## Al3CrHf3Ge2 [P-62m]
r²SCAN results
magnetic moment: 0.00 μ_B/atom

## ULa3K3Te8 [R-3m]
r2SCAN+rVV10 results
magnetic moment: 0.13 μ_B/atom

## Au2Pd5V [I4/mmm]
r²SCAN results
magnetic moment: 0.00 μ_B/atom

## MgO2F2 [C2/m]
r2SCAN+rVV10 results
magnetic moment: 0.00 μ_B/atom

## IrCeRa2O6 [Fm-3m]
r²SCAN results
magnetic moment: 0.10 μ_B/atom

## Mn [P4132]
r²SCAN results
magnetic moment: 0.00 μ_B/atom

## ZnRh9Co2 [P4/mmm]
r²SCAN results
magnetic moment: 0.67 μ_B/atom

## LaCo6Ge4 [P-6m2]
r²SCAN results
magnetic moment: 0.00 μ_B/atom